Crystal  Symmetry  Functional  Density by the RPA [g/cm³]  experiment
Hf5ZrC4  C2/m  derived from the RPA on the volume (on r2SCAN's orbitals)  11.57  -
monoclinic BaAuO₂  C2/m  derived from the RPA on the volume (on r2SCAN's orbitals)  8.48  -
HfTiC2  R-3m  derived from the RPA on the volume (on r2SCAN's orbitals)  9.21  -
rhombohedral Si₅O(PO₄)₆  R3̄  derived from the RPA on the volume (on r2SCAN's orbitals)  2.816  -
Ni  -  derived from the RPA on the volume (on r2SCAN's orbitals)  8.92  density 8.8 g/cm³
orthorhombic ScNiH₃  Cmcm  derived from the RPA on the volume (on r2SCAN's orbitals)  4.47  -
tetragonal CaRh₂Ge₂  I4/mmm  derived from the RPA on the volume (on r2SCAN's orbitals)  7.34  -
B2 ScAl  Pm3̄m  derived from the RPA on the volume (on r2SCAN's orbitals)  3.13  -
CsCl-type ThTe  -  derived from the RPA on the volume (on r2SCAN's orbitals)  10.57  density 10.65 g/cm³ (CsCl type, X-ray density)
scheelite-type SrMoO4  I41/a  derived from the RPA on the volume (on r2SCAN's orbitals)  4.71  density 4.701 g/cm³ (tetragonal, 298 K)
orthorhombic Ag₂SnTeS₂  Cmc2₁  derived from the RPA on the volume (on r2SCAN's orbitals)  5.38  -
suolunite (Ca₂Si₂O₅(OH)₂·H₂O)  -  derived from the RPA on the volume (on r2SCAN's orbitals)  2.692  density 2.69 g/cm³ (suolunite, calculated from X-ray cell)